Calculated properties

monoclinic In5P2Bi2Sb (space group C2) by r2SCAN → formation enthalpy -0.19 eV per atom